We ran RPBE on the fcc Cu Σ13 (510)[001] symmetric tilt grain boundary containing P (one segregated atom for every 0.98 nm² of boundary) (remark: only its sign in r2SCAN was checked against measurements) and found that its Rice-Wang ΔW_sep per solute, most favorable free-surface site on either side of the fracture (< 0 embrittling) is -0.64 eV.
We ran DFT (r2SCAN) on B substituting for Si at the coincidence interface of tetragonal MoSi2(110) with N-terminated WC-type TaN(0001) (one solute atom per 0.71 nm², matched at 4:9 surface cells, rotated by 0.1°, TaN strained by 2.8% and 2.5%) (remark: this method missed its lab check; an idealized interface, with no sites tried inside the TaN; the host has moments that may be an artifact; the fracture surfaces are metastable) and found that its solute-induced change in the work of separation per solute atom in the Rice-Wang model, solute on the MoSi2 side after fracture (negative = embrittling) is -0.30 eV and its ΔW_sep (solute on the MoSi2 fracture surface) is -0.07 J m⁻².
When Zr at the Cu/α-Al2O3 coincidence phase boundary, (111) plane of Cu against the Al-terminated (0001) plane of α-Al2O3 (solute coverage 1 atom per 0.72 nm², 13:4 coincidence cell, 13.9° rotation, Al2O3 strained -4.2% and -4.2%) is calculated with DFT-PBEsol (remark: the same calculation in r2SCAN missed its lab check; an idealized interface, with no sites tried inside the Al2O3; the cell's two interfaces act on each other across the thin layer; the fracture surfaces are metastable), the ΔW_sep per solute atom (Rice-Wang), solute on the Cu fracture surface, negative for embrittlement is 1.43 eV.
We ran RPBE on Pt at the coincidence interface of Cu(111) with Ta-terminated WC-type TaN(0001) (one solute atom per 0.66 nm², matched at 4:3 surface cells, rotated by 30°, TaN strained by -0.6% and -0.6%) (remark: the same calculation in r2SCAN missed its lab check; an idealized interface, with no sites tried inside the TaN; the conductor would break within itself first) and found that its solute-induced change in the work of separation per solute atom in the Rice-Wang model, solute on the TaN side after fracture (negative = embrittling) is -0.79 eV.
When Al substituting for Si at the coincidence interface of tetragonal MoSi2(110) with bcc Ta(110) (one solute atom per 1.06 nm², matched at 3:7 surface cells, rotated by 24.7°, Ta strained by 1.4% and -3.1%) is calculated with RPBE (remark: the same calculation in r2SCAN missed its lab check; an idealized interface, with no sites tried inside the Ta; the conductor would break within itself first), the solute-induced change in the work of separation per solute atom in the Rice-Wang model, solute on the MoSi2 side after fracture (negative = embrittling) is -0.40 eV.
We ran rev-vdW-DF2 on the Mo(110)/double-layer graphene coincidence interface containing H (solute coverage of one atom per 1.12 nm², surface unit cells matched 16:22, relative rotation 6.2°, -0.1% and -2.6% strain on graphene) (remark: the same calculation in r2SCAN missed its lab check; an idealized interface, with no sites tried inside the graphene) and found that its segregation-induced change in the ideal work of separation per solute atom left on the graphene side (Rice-Wang, negative = embrittling) is 1.60 eV.
When interstitial fluorine at the (111) twin boundary in NiSi (MnP structure type) (one segregated atom for every 1.14 nm² of boundary) is calculated with RPBE (remark: not checked against measurements; the cut leaves faces that lie above the crystal's plain ones), the Rice-Wang change in work of separation per solute atom, solute left in its as-cleaved position (negative if embrittling) is -2.24 eV.
When Cl impurity at the Ru(0001)/Ti(0001) CSL interface (one solute per 1.01 nm² of interface, lattice-matched at 16:13 surface cells with a 13.9° twist, mismatch strain of 2.2% and 2.2% taken up by Ti) is calculated with DFT (r2SCAN) (remark: this method missed its lab check; an idealized interface, with no sites tried inside the Ti; a lower structure may exist; a lower, rearranged form isn't counted; the conductor would break within itself first), the ΔW_sep per solute atom (Rice-Wang), solute on the Ru fracture surface, negative for embrittlement is -4.54 eV and the solute-induced change in work of separation, with the solute on the Ru side after fracture is -0.72 J m⁻².
We ran DFT (r2SCAN) on O interstitial at the coincidence-site interface between NiSi2(111) (Si-terminated) and TiN(111) (N-terminated) (solute coverage 1 atom per 0.88 nm², 7:12 coincidence cell, 10.9° rotation, TiN strained -2.8% and -2.8%) (remark: this method missed its lab check; an idealized interface, with no sites tried inside the TiN; the fracture surfaces are metastable; the conductor would break within itself first) and found that its solute-induced change in the work of separation per solute atom in the Rice-Wang model, solute on the NiSi2 side after fracture (negative = embrittling) is -1.19 eV and its ΔW_sep (solute on the NiSi2 fracture surface) is -0.22 J m⁻².
When B at the bcc W Σ19 (116)[1-10] symmetric tilt boundary (one segregated atom for every 0.62 nm² of boundary) is calculated with RPBE (remark: only its sign in r2SCAN was checked against measurements), the Rice-Wang change in work of separation per solute atom, solute left in its as-cleaved position (negative if embrittling) is 0.29 eV.
We ran DFT (r2SCAN) on In at the (20-21)[1-210] symmetric tilt grain boundary of hcp Ru (one segregated atom for every 0.72 nm² of boundary) (remark: only its sign was checked against measurements; the host has moments that may be an artifact) and found that its Rice-Wang ΔW_sep per solute, most favorable free-surface site on either side of the fracture (< 0 embrittling) is -1.56 eV and its work of separation with solute minus that without, per area (solute at the most stable site of either fracture surface) is -0.35 J m⁻².
We ran DFT (r2SCAN) on Si-site Ti at the commensurate tetragonal WSi2(110)/TiN(111) heterointerface, N-terminated on the TiN side (solute coverage 1 atom per 0.71 nm², 4:9 coincidence cell, 0.2° rotation, TiN strained 1.2% and 0.4%) (remark: this method missed its lab check; an idealized interface, with no sites tried inside the TiN; the fracture surfaces are metastable) and found that its solute-induced change in the work of separation per solute atom in the Rice-Wang model, solute on the TiN side after fracture (negative = embrittling) is -0.33 eV and its ΔW_sep (solute on the TiN fracture surface) is -0.07 J m⁻².
We ran DFT (r2SCAN) on substitutional Cl on the Al sublattice at the Al<sub>3</sub>Sc(111)/N-terminated wurtzite AlN(000-1) coincidence interface (solute coverage 1 atom per 1.16 nm², 4:13 coincidence cell, 13.9° rotation, AlN strained 3.2% and 3.2%) (remark: this method missed its lab check; an idealized interface, with no sites tried inside the AlN; the conductor would break within itself first; the fracture surfaces are metastable; includes a transfer of charge that parted faces wouldn't have) and found that its solute-induced change in the work of separation per solute atom in the Rice-Wang model, solute on the AlN side after fracture (negative = embrittling) is -0.15 eV and its ΔW_sep (solute on the AlN fracture surface) is -0.02 J m⁻².
When Al substituting for Mo at the coincidence interface of tetragonal MoSi2(110) with β-Si3N4(0001) (one solute atom per 0.53 nm², matched at 3:1 surface cells, rotated by 29.9°, Si3N4 strained by 3.1% and 2.8%) is calculated with RPBE (remark: the same calculation in r2SCAN missed its lab check; an idealized interface, with no sites tried inside the Si3N4; the fracture surfaces are metastable), the solute-induced change in the work of separation per solute atom in the Rice-Wang model, solute on the MoSi2 side after fracture (negative = embrittling) is 0.11 eV.
We ran RPBE on P substituting for Ru at the coincidence interface of RuAl(110) with N-terminated TiN(111) (one solute atom per 1.64 nm², matched at 13:21 surface cells, rotated by 11.3°, TiN strained by 1.7% and -1.2%) (remark: the same calculation in r2SCAN missed its lab check; an idealized interface, with no sites tried inside the TiN) and found that its solute-induced change in the work of separation per solute atom in the Rice-Wang model, solute on the RuAl side after fracture (negative = embrittling) is -0.63 eV.
We ran RPBE on substitutional Ta_Ti at the coincidence-site interface of C54-structure TiSi2(001) with 3C-SiC(111) terminated by Si (area per solute 0.59 nm², commensurate at 3:7 surface cells, twist angle of 10.7°, in-plane strains of 1.6% and 1% in SiC, lattice axes labelled a < b < c) (remark: the same calculation in r2SCAN missed its lab check; an idealized interface, with no sites tried inside the SiC) and found that its solute-induced change in the work of separation per solute atom in the Rice-Wang model, solute on the TiSi2 side after fracture (negative = embrittling) is 0.00 eV.
When copper impurity at the CSL Σ9 (114)[1-10] symmetric tilt boundary in fcc iridium (one segregated atom for every 1.25 nm² of boundary) is calculated with DFT (r2SCAN) (remark: only its sign was checked against measurements; the parted cell's thin grains changed as it relaxed), the Rice-Wang ΔW_sep per solute, most favorable free-surface site on either side of the fracture (< 0 embrittling) is -0.43 eV and the work of separation with solute minus that without, per area (solute at the most stable site of either fracture surface) is -0.05 J m⁻².
When interfacial C at coincident Cu(111)/W(110) (one solute per 1.11 nm² of interface, lattice-matched at 10:8 surface cells with a 5.3° twist, mismatch strain of -0.3% and -2.3% taken up by W) is calculated with DFT (r2SCAN) (remark: this method missed its lab check; an idealized interface, with no sites tried inside the W; the conductor would break within itself first), the ΔW_sep per solute atom (Rice-Wang), solute on the Cu fracture surface, negative for embrittlement is 1.61 eV and the solute-induced change in work of separation, with the solute on the Cu side after fracture is 0.23 J m⁻².
When manganese substituted on a Ti site at the CSL interface between C54-type TiSi2(001) and bilayer graphene (area per solute 0.59 nm², surface cells matched 1:4, θ = 0.1°, ε_graphene = -2.8% and -3.4%, a < b < c convention) is calculated with rev-vdW-DF2 (remark: the same calculation in r2SCAN missed its lab check; an idealized interface, with no sites tried inside the graphene; the fracture surfaces are metastable), the solute-induced change in the work of separation per solute atom in the Rice-Wang model, solute on the TiSi2 side after fracture (negative = embrittling) is -0.05 eV.
When Ta occupying a Sc site at the coincidence-site-lattice Σ3 (112)[1-10] symmetric tilt boundary in L1_2 Al3Sc (one segregated atom for every 1.64 nm² of boundary) is calculated with DFT (r2SCAN) (remark: not checked against measurements; the host has moments that may be an artifact; the cut leaves faces that lie above the crystal's plain ones), the Rice-Wang ΔW_sep per solute, most favorable free-surface site on either side of the fracture (< 0 embrittling) is -0.02 eV, the work of separation with solute minus that without, per area (solute at the most stable site of either fracture surface) is 0.00 J m⁻² and the segregation energy at the free surface for the solute in its preferred site on either fracture surface, zero at a substitutional site in bulk Al3Sc (negative = segregates) is -0.71 eV.
We ran DFT (r2SCAN) on Ti substituting for Si at the coincidence interface of tetragonal MoSi2(110) with Ti-terminated TiN(111) (solute coverage 1 atom per 0.71 nm², 4:9 coincidence cell, 0.1° rotation, TiN strained 0.9% and 0.6%) (remark: this method missed its lab check; an idealized interface, with no sites tried inside the TiN; the conductor would break within itself first) and found that its solute-induced change in the work of separation per solute atom in the Rice-Wang model, solute on the TiN side after fracture (negative = embrittling) is 1.41 eV and its ΔW_sep (solute on the TiN fracture surface) is 0.32 J m⁻².
We ran DFT (r2SCAN) on Ag at the Σ11 (113)[1-10] symmetric tilt grain boundary in bcc Mo (one solute atom per 0.99 nm²) (remark: only its sign was checked against measurements) and found that its Rice-Wang change in work of separation per solute atom, solute left in its as-cleaved position (negative if embrittling) is -0.80 eV and its ΔW_sep per unit area, no solute redistribution after cleavage is -0.13 J m⁻².
When Cu-for-Al substitution at the Σ5 (210)[001] symmetric tilt grain boundary in RuAl of CsCl type (one segregated atom for every 1.19 nm² of boundary) is calculated with DFT-PBEsol (remark: not checked against measurements), the Rice-Wang ΔW_sep per solute, most favorable free-surface site on either side of the fracture (< 0 embrittling) is -0.06 eV.
When S segregant at the Ta-terminated Mo(110)/WC-type TaN(0001) coincidence interface (solute coverage 1 atom per 1.05 nm², 15:14 coincidence cell, 0.4° rotation, TaN strained 1.4% and -0.7%) is calculated with DFT (r2SCAN) (remark: this method missed its lab check; an idealized interface, with no sites tried inside the TaN; the host has moments that may be an artifact), the solute-induced change in the work of separation per solute atom in the Rice-Wang model, solute on the TaN side after fracture (negative = embrittling) is -4.68 eV and the ΔW_sep (solute on the TaN fracture surface) is -0.71 J m⁻².
When Ti substitution for Mo at the (103)[010] symmetric tilt GB in C11b-type MoSi2 (one segregated atom for every 0.99 nm² of boundary) is calculated with DFT (r2SCAN) (remark: not checked against measurements), the Rice-Wang ΔW_sep per solute, most favorable free-surface site on either side of the fracture (< 0 embrittling) is -0.53 eV, the work of separation with solute minus that without, per area (solute at the most stable site of either fracture surface) is -0.09 J m⁻² and the segregation energy at the free surface for the solute in its preferred site on either fracture surface, zero at a substitutional site in bulk MoSi2 (negative = segregates) is -1.07 eV.
We ran DFT-PBEsol on Ag segregated to the coincidence interface between Ru(0001) and N-terminated TaN(0001) in the WC structure (solute coverage 1 atom per 1.01 nm², 16:13 coincidence cell, 13.9° rotation, TaN strained 2.2% and 2.2%) (remark: the same calculation in r2SCAN missed its lab check; an idealized interface, with no sites tried inside the TaN; the fracture surfaces are metastable) and found that its ΔW_sep per solute atom (Rice-Wang), solute on the Ru fracture surface, negative for embrittlement is -0.91 eV.
We ran RPBE on Co substituting for Al at the coincidence interface of RuAl(110) with Si-terminated 3C-SiC(111) (one solute atom per 1.64 nm², matched at 13:20 surface cells, rotated by 16.1°, SiC strained by 0.8% and -1.3%) (remark: the same calculation in r2SCAN missed its lab check; an idealized interface, with no sites tried inside the SiC; includes a transfer of charge that parted faces wouldn't have) and found that its solute-induced change in the work of separation per solute atom in the Rice-Wang model, solute on the SiC side after fracture (negative = embrittling) is 2.00 eV.
We ran DFT (r2SCAN) on Ni at the Σ3 symmetric tilt boundary with (111) boundary plane and [1-10] tilt axis in fcc Al (one segregated atom for every 0.83 nm² of boundary) (remark: only its sign was checked against measurements; may depend on the cell's size) and found that its Rice-Wang ΔW_sep per solute, most favorable free-surface site on either side of the fracture (< 0 embrittling) is 0.06 eV and its work of separation with solute minus that without, per area (solute at the most stable site of either fracture surface) is 0.01 J m⁻².
We ran DFT-PBEsol on Cl substituting for Si at the coincidence interface of tetragonal MoSi2(110) with N-terminated wurtzite AlN(000-1) (one solute atom per 0.71 nm², matched at 4:9 surface cells, rotated by 0.1°, AlN strained by -2.8% and -3.1%) (remark: the same calculation in r2SCAN missed its lab check; an idealized interface, with no sites tried inside the AlN; the conductor would break within itself first; the fracture surfaces are metastable; includes a transfer of charge that parted faces wouldn't have) and found that its solute-induced change in the work of separation per solute atom in the Rice-Wang model, solute on the AlN side after fracture (negative = embrittling) is -1.53 eV.
When Mn_Si at the CoSi2(111)/3C-SiC(111) coincidence interface with Si termination on both sides (solute coverage 1 atom per 1.10 nm², 9:13 coincidence cell, 13.9° rotation, SiC strained 1.5% and 1.5%) is calculated with DFT-PBEsol (remark: the same calculation in r2SCAN missed its lab check; an idealized interface, with no sites tried inside the SiC), the solute-induced change in the work of separation per solute atom in the Rice-Wang model, solute on the CoSi2 side after fracture (negative = embrittling) is -0.51 eV.
We ran RPBE on Ti-for-Al substitution at the CSL interface of NiAl(110) and WC-type TaN(0001) (Ta-terminated) (solute coverage 1 atom per 1.51 nm², 13:20 coincidence cell, 16.1° rotation, TaN strained 1.5% and -0.6%) (remark: the same calculation in r2SCAN missed its lab check; an idealized interface, with no sites tried inside the TaN; the conductor would break within itself first) and found that its solute-induced change in the work of separation per solute atom in the Rice-Wang model, solute on the NiAl side after fracture (negative = embrittling) is -0.04 eV.
When Br at the coincidence interface of Cu(111) with bcc Ta(110) (one solute atom per 0.78 nm², matched at 14:10 surface cells, rotated by 10.2°, Ta strained by 3.1% and -2.7%) is calculated with DFT-PBEsol (remark: the same calculation in r2SCAN missed its lab check; an idealized interface, with no sites tried inside the Ta; the conductor would break within itself first), the ΔW_sep per solute atom (Rice-Wang), solute on the Ta fracture surface, negative for embrittlement is -4.34 eV.